First-principles data

Q: What does HSE06 give for a (110)-oriented surface of Heusler FeCo₂Ga (6.0 Å thick layer) (remark: doubtful: it includes the strain energy of another functional's geometry)?
A: The surface energy is 1.83 J m⁻².

Q: What does MACE-MPA-0+D3(BJ) (machine-learned potential) give for a (100)-oriented surface of Sr₄BiTe₂Br [I4/mmm] (9.9 Å thick layer)?
A: The surface energy is 0.48 J m⁻².

Task: estimate the r²SCAN result for a (100)-oriented surface of HfZrSn [P4/nmm] (8.2 Å thick layer).
Answer: surface energy 1.82 J m⁻²

Task: estimate the MACE-MPA-0+D3(BJ) (machine-learned potential) result for a (100)-oriented surface of CsTlCu₂Cl₄ [I222] (11.1 Å thick layer).
Answer: surface energy 0.18 J m⁻²

Task: estimate the HSE06 result for a (010)-oriented surface of In₂AlSb₃ [Imm2] (6.8 Å thick layer).
Answer: surface energy 0.48 J m⁻²

Task: estimate the r2SCAN+SOC result for a (110)-oriented surface of CaY₂Au₂CuIn₃ [Amm2] (7.1 Å thick layer) (remark: doubtful: it includes the strain energy of another functional's geometry).
Answer: surface energy 1.17 J m⁻²

Q: What does LDA give for the (001) surface of SrIr4Ga2Ge4 [I-42m] (4.5 Å film) (remark: doubtful: it includes the strain energy of another functional's geometry)?
A: The surface energy is 1.93 J m⁻².

Q: What does PET-OMat-S+D3(BJ) (machine-learned potential) give for a (010)-oriented surface of Sc₃Cu [Pnma] (4.3 Å thick layer) (remark: doubtful)?
A: The surface energy is 1.76 J m⁻².

Task: estimate the HSE06 result for a (001)-oriented surface of LaPd₂Au [Pmma] (13.7 Å thick layer) (remark: doubtful: it includes the strain energy of another functional's geometry).
Answer: surface energy 0.98 J m⁻²

Q: What does LDA give for a (001)-oriented surface of IrAsTe [P2₁/c] (6.2 Å thick layer) (remark: doubtful: it includes the strain energy of another functional's geometry)?
A: The surface energy is 1.04 J m⁻².

Task: estimate the PET-OMat-S+D3(BJ) (machine-learned potential) result for a (010)-oriented surface of InGaTe₃ [Cc] (12.8 Å thick layer).
Answer: surface energy 0.39 J m⁻²

Q: What does PBEsol give for the (110) surface of RuIr4 [I4/m] (8.5 Å film)?
A: The surface energy is 3.67 J m⁻².

Q: What does PET-MAD-S 1.6 (machine-learned potential) give for a (11-20)-oriented surface of V₄ZnC₂S [P-6m2] (6.0 Å thick layer)?
A: The surface energy is 2.21 J m⁻².

Task: estimate the PET-OMat-S (machine-learned potential) result for a (110)-oriented surface of Y₄IrAg₃ [P4/mmm] (9.9 Å thick layer).
Answer: surface energy 0.83 J m⁻²

Task: estimate the r2SCAN+rVV10 result for a (010)-oriented surface of RhNi₃Si₂ [Pmc2₁] (13.8 Å thick layer).
Answer: surface energy 2.60 J m⁻²

Task: estimate the vdW-DF2 result for a (001)-oriented surface of CdGa₂GeO₆ [C2/c] (10.5 Å thick layer) (remark: doubtful: it includes the strain energy of another functional's geometry).
Answer: surface energy 0.79 J m⁻²

Task: estimate the HSE06 result for the (100) surface of Ca8Mg2In [Imm2] (8.2 Å film) (remark: doubtful: it includes the strain energy of another functional's geometry).
Answer: surface energy 0.53 J m⁻²

Q: What does MACE-MPA-0 (machine-learned potential) give for a (100)-oriented surface of Ti₂Ni₂Sn [P4₂/mnm] (10.1 Å thick layer)?
A: The surface energy is 1.72 J m⁻².

Task: estimate the PBEsol result for a (110)-oriented surface of RbCl₂F [P4/mmm] (11.2 Å thick layer).
Answer: surface energy 0.08 J m⁻²

Task: estimate the r²SCAN result for a (11-20)-oriented surface of RbTlI₂ [R3m] (14.7 Å thick layer).
Answer: surface energy 0.15 J m⁻²

Task: estimate the HSE06 result for a (110)-oriented surface of orthorhombic dicobalt silicide (8.8 Å thick layer) (remark: doubtful: it includes the strain energy of another functional's geometry).
Answer: surface energy 1.59 J m⁻²

Task: estimate the HISS result for the (100) surface of AgPS [Pnma] (11.8 Å film) (remark: doubtful: it includes the strain energy of another functional's geometry).
Answer: surface energy 0.23 J m⁻²

Task: estimate the HSE06 result for a (101)-oriented surface of Hf₄CoP [P4/mcc] (4.0 Å thick layer) (remark: doubtful: it includes the strain energy of another functional's geometry).
Answer: surface energy 1.87 J m⁻²

Task: estimate the HSE06 result for the (010) surface of HfTi7N4 [Imm2] (3.5 Å film) (remark: doubtful: it includes the strain energy of another functional's geometry).
Answer: surface energy 2.49 J m⁻²